Within r2SCAN+U, CuPd2O5 (C2/c) is found to have a magnetisation μ0M of 0.14 T.
CeCdCl6 (C2/m) was studied in r2SCAN+rVV10, where its atomic volume equals 27.6 Å³/atom.
Within r2SCAN+rVV10, C17H12FNO3 (P21) is found to have a ΔE(VB1–VB2) of 0.00 eV.
CsRb2SiF7 (P4/mbm) was studied in DFT (r2SCAN), where its electron occupation of the 5p subshell per cesium atom equals 5.9, its DOS-weighted average of E − E_VBM over occupied Cs 5p states equals -5.44 eV, its electron occupation of the 4p subshell per rubidium atom equals 6.0, its DOS-weighted average of E − E_VBM over occupied Rb 4p states equals -8.11 eV, its electron occupation of the 3p subshell per silicon atom equals 0.6 and its DOS-weighted average of E − E_VBM over occupied Si 3p states equals -5.46 eV.
Within r2SCAN+U shifted to the HSE06 gap, NiTiO3 (P1) is found to have a refractive index extrapolated to infinite wavelength of 2.26, an electronic contribution to the dielectric constant of 5.12, an optical constant n at 589 nm of 2.35, a double refraction at long wavelengths of 0.092, a birefringence Δn at 589 nm of 0.102 and a Vd of 19.
W2Cr (Cmcm) was studied in DFT (r2SCAN), where its stiffness coefficient c11 equals 526 GPa, its stiffness coefficient c12 equals 187 GPa, its stiffness coefficient c13 equals 190 GPa, its stiffness coefficient c22 equals 489 GPa, its stiffness coefficient c23 equals 223 GPa and its stiffness coefficient c33 equals 497 GPa.
V4Ga2N (I41/amd) was studied in DFT (r2SCAN), where its electron occupation of the 2p subshell per nitrogen atom equals 4.1 and its band center ε_2p − EF of occupied N states equals -6.15 eV.
Within DFT (r2SCAN), Y4Ni2Ag (Cc) is found to have an atomic volume of 23.3 Å³/atom.
Within DFT (r2SCAN), NaLiPtO3 (P21/m) is found to have an electron effective mass me* along the b direction of 0.93 m0, an electron effective mass at 3° from the normal to the ab plane of 3.5 m0 and an effective mass of electrons at an angle of 3° to the crystallographic a axis of 5.0 m0.
Within DFT (r2SCAN), ZnTiAs2O6 (Pm) is found to have an average electron effective mass of 3.40 m0.
Within DFT (r2SCAN), SrZnGa3 (I4mm) is found to have a hyperbolic bandwidth of 0.00 eV and a ⟨ε2^inter⟩ (800–2500 nm) of 18.
HfTa3Ga2 (Fmm2) was studied in DFT (r2SCAN), where its main component Vzz of the EFG tensor at Hf equals -11.2 ×10²¹ V/m², its hafnium electric field gradient (EFG) asymmetry parameter equals 0.23, its absolute value of eQV_zz/h at the hafnium nucleus equals 916 MHz, its highest pure quadrupole resonance frequency of hafnium equals 195 MHz, its main component Vzz of the EFG tensor at Ga equals 6.50 ×10²¹ V/m² and its gallium electric field gradient (EFG) asymmetry parameter equals 0.04.
CdC2O4·3H2O (P-1) was studied in r2SCAN+rVV10, where its average electron effective mass equals 8.50 m0.
C24H34Cl2N4NiO4P2S4 (P-1) was studied in r2SCAN+rVV10, where its atomic volume equals 10.7 Å³/atom.
KTlHgS2 (P2/c) was studied in hybrid DFT (HSE06), where its computed Eg (direct) equals 2.08 eV, its computed band-gap energy (incl. SOC) equals 1.99 eV and its computed minimum direct band gap with spin-orbit coupling equals 1.99 eV.
skutterudite CaFe4P12 was studied in DFT (r2SCAN), where its mass density equals 4.48 g/cc.